First-principles data

formula; symmetry; system; method; average surface energy [J/m2]; mean direction-averaged surface stress (tensile positive) [N/m]
orthorhombic Pt3Ge2; Pnma, orthorhombic; (100) face, outermost layer 2 Pt, subsurface Ge and, on the other side, outermost layer Pt, subsurface Ge; r2SCAN; 1.36; 1.3
orthorhombic Cu2SnO3; Imm2, orthorhombic; (051) face, outermost layer O (out of SnO), subsurface Cu and, on the other side, outermost layer Sn (out of SnO), subsurface O; r2SCAN; 0.50; 0.4
tetragonal SrAgGa6; P4/mmm, tetragonal; (101) face, outermost layer Ga, subsurface 2 Ga and, on the other side, outermost layer Sr, subsurface Ga; r2SCAN; 0.90; 0.8
cubic TiTa3C4; Pm-3m, cubic; (210) face, outermost layer Ta2C2, subsurface TiTaC2 and, on the other side, outermost layer TiTaC2, subsurface Ta2C2; r2SCAN; 2.71; 1.9